Calculations on InB3N4 (Cm) (+0.5% biaxial strain in the (001) plane) with evGW@r2SCAN yield a calculated band gap of 2.0 eV.

Calculations on Zn4BiTeSBr (I-4m2) with PBEsol yield a calculated band gap of 0.0 eV.

With LDA, we obtain for TiNbMoCu5 (P4/mmm) a calculated band gap of 0.0 eV.

With r²SCAN, we obtain for ordered Mg0.2Hg0.2Zn0.6S0.6Te0.4 (Cm) a calculated band gap of 0.9 eV.

Calculations on Sr2AsI (R-3m) (-1.5% uniaxial strain along [1-100]) with r²SCAN yield a calculated band gap of 1.8 eV.

Calculations on InGaAl2N4 (P-42m) with DSH yield a calculated band gap of 3.5 eV.

Calculations on Li4AgCl5 (R-3m) with PBEsol yield a calculated band gap of 3.2 eV.

Calculations on CsRhF6 (R-3) with r2SCAN+SOC (remark: doubtful: the gap is so narrow that the bands may be crossed or inverted) yield a calculated band gap of 0.1 eV.